First-principles data

Co4Fe in #187, Pd replacing Co (site 1 of 5), 12.5% Pd substitution by DFT-PBEsol => lattice parameter along the a axis 2.510 Å, c lattice constant 20.27 Å, average distance from the dopant site to its 12 nearest neighbors 2.580 Å, ΔV_atom/V_atom 6.751 %
Zn5Cu6Ge in #10, Ni replacing Cu (next to 4 Cu, 2 Ge and 6 Zn), 1 of 12 replaced by DFT-r2SCAN => lattice parameter along the a axis 4.316 Å, lattice parameter b 5.501 Å, c lattice constant 6.557 Å, average distance from the dopant site to its 12 nearest neighbors 2.608 Å, ΔV_atom/V_atom -0.822 %